Simulation summary

With DFT (r2SCAN), we obtain for AlNi$_{3}$Ti$_{2}$ (P4/mmm, tetragonal) a mean imaginary part of the interband dielectric function from 800 to 2500 nm of 30.
Calculations on diniobium carbide (Pbcn, orthorhombic) with DFT (r2SCAN) yield a mean imaginary part of the interband dielectric function from 800 to 2500 nm of 42.
With DFT (r2SCAN), we obtain for Ru$_{2}$SbTe$_{3}$ (Pm, monoclinic) a mean imaginary part of the interband dielectric function from 800 to 2500 nm of 8.0.
With DFT (r2SCAN), we obtain for triiron tetraselenide (C2/m, monoclinic) a mean imaginary part of the interband dielectric function from 800 to 2500 nm of 18.
Calculations on Sn$_{4}$Pt$_{2}$SrBa (Amm2, orthorhombic) with DFT (r2SCAN) yield a mean imaginary part of the interband dielectric function from 800 to 2500 nm of 20.
Calculations on Ca12MgAg6 (Im-3) with DFT (r2SCAN) yield a mean imaginary part of the interband dielectric function from 800 to 2500 nm of 34.
Calculations on Sc2ZrCu9 (R-3m) with DFT (r2SCAN) yield a mean imaginary part of the interband dielectric function from 800 to 2500 nm of 47.
With DFT (r2SCAN), we obtain for Rh6Ga5Sn (Cmmm) a mean imaginary part of the interband dielectric function from 800 to 2500 nm of 16.
With DFT (r2SCAN), we obtain for Nb2Ru3Zn2 (C2/m) a mean imaginary part of the interband dielectric function from 800 to 2500 nm of 29.
With DFT (r2SCAN), we obtain for InZr$_{3}$N (C2/m, monoclinic) a mean imaginary part of the interband dielectric function from 800 to 2500 nm of 31.
With DFT (r2SCAN), we obtain for AlWHf$_{2}$ (P4/mmm, tetragonal) a mean imaginary part of the interband dielectric function from 800 to 2500 nm of 20.
With DFT (r2SCAN), we obtain for Al$_{3}$RuHf$_{3}$Si$_{2}$ (P$\bar{6}$2m, hexagonal) a mean imaginary part of the interband dielectric function from 800 to 2500 nm of 31.
With DFT (r2SCAN), we obtain for Pt6Cu2Al (P42/mnm) a mean imaginary part of the interband dielectric function from 800 to 2500 nm of 72.
Calculations on ThIr2Si2 (P4/nmm) with DFT (r2SCAN) yield a mean imaginary part of the interband dielectric function from 800 to 2500 nm of 22.
With DFT (r2SCAN), we obtain for V4Ru5Zn (P4/mmm) a mean imaginary part of the interband dielectric function from 800 to 2500 nm of 41.
With DFT (r2SCAN), we obtain for marcasite-type cobalt diantimonide a mean imaginary part of the interband dielectric function from 800 to 2500 nm of 9.0.
Calculations on Sn$_{7}$Zr$_{10}$ (P$\bar{3}$1m, trigonal) with DFT (r2SCAN) yield a mean imaginary part of the interband dielectric function from 800 to 2500 nm of 28.
Calculations on SnGaPd$_{6}$ (P4/mmm, tetragonal) with DFT (r2SCAN) yield a mean imaginary part of the interband dielectric function from 800 to 2500 nm of 30.
With DFT (r2SCAN), we obtain for TaSi (Immm, orthorhombic) a mean imaginary part of the interband dielectric function from 800 to 2500 nm of 32.
Calculations on AlIrHf (Cmcm, orthorhombic) with DFT (r2SCAN) yield a mean imaginary part of the interband dielectric function from 800 to 2500 nm of 33.
With DFT (r2SCAN), we obtain for Sn$_{2}$NiZr$_{3}$Hf$_{3}$ (P$\bar{6}$2m, hexagonal) a mean imaginary part of the interband dielectric function from 800 to 2500 nm of 26.
Calculations on Zn$_{6}$Zr$_{5}$Y (Immm, orthorhombic) with DFT (r2SCAN) yield a mean imaginary part of the interband dielectric function from 800 to 2500 nm of 29.
With DFT (r2SCAN), we obtain for Rh3AgZn4 (P4/mmm) a mean imaginary part of the interband dielectric function from 800 to 2500 nm of 27.
Calculations on SrGa2 (Imma) with DFT (r2SCAN) yield a mean imaginary part of the interband dielectric function from 800 to 2500 nm of 25.
With DFT (r2SCAN), we obtain for Pd12Ga3Sn (P4/mmm) a mean imaginary part of the interband dielectric function from 800 to 2500 nm of 28.
With DFT (r2SCAN), we obtain for Al$_{5}$Cu$_{3}$Y$_{2}$ (Ibam, orthorhombic) a mean imaginary part of the interband dielectric function from 800 to 2500 nm of 32.
Calculations on PdIrY$_{2}$Si$_{4}$ (Amm2, orthorhombic) with DFT (r2SCAN) yield a mean imaginary part of the interband dielectric function from 800 to 2500 nm of 29.
Calculations on PdRu$_{5}$V$_{4}$ (P4/mmm, tetragonal) with DFT (r2SCAN) yield a mean imaginary part of the interband dielectric function from 800 to 2500 nm of 59.
With DFT (r2SCAN), we obtain for Pd$_{2}$Ca$_{2}$Sb (C2/c, monoclinic) a mean imaginary part of the interband dielectric function from 800 to 2500 nm of 25.
With DFT (r2SCAN), we obtain for Ir$_{5}$Nb$_{4}$Ta (P4/mmm, tetragonal) a mean imaginary part of the interband dielectric function from 800 to 2500 nm of 16.
With DFT (r2SCAN), we obtain for PtSc (Cmcm, orthorhombic) a mean imaginary part of the interband dielectric function from 800 to 2500 nm of 26.
With DFT (r2SCAN), we obtain for GaBaGe (P6$_{3}$/mmc, hexagonal) a mean imaginary part of the interband dielectric function from 800 to 2500 nm of 9.8.